First-principles data

amorphous SiO₂ with 4.1 OH/nm², benzenethiol adsorbed, 1.45 nm² of surface per supercell; transition-state theory on r2SCAN+rVV10 (remark: not checked against measurements; one patch of a glass that a learned potential made; the slab has a lower form); Arrhenius parameter E_a of molecular desorption at 250 °C 0.83 eV; log10(A_des / s⁻¹) for molecular desorption at 250 °C 17.4; log10 of the molecular desorption rate constant in s⁻¹ at 150 °C 7.6; log10 of the molecular desorption rate constant in s⁻¹ at 250 °C 9.5; log10 of the molecular desorption rate constant in s⁻¹ at 350 °C 10.7; log10 of the molecular desorption rate constant in s⁻¹ at 450 °C 11.6